* Ca2 Nb1 O6 Ru1 (P4/mmm), at 1.5 gigapascals: DFT-r2SCAN (remark: doubtful) cell volume per atom 12.2 Å³/atom
* lithium niobite (LiNbO<sub>2</sub>), at 4.5 gigapascals: HSE06@PBE theoretical minimum vertical band gap 2.443 eV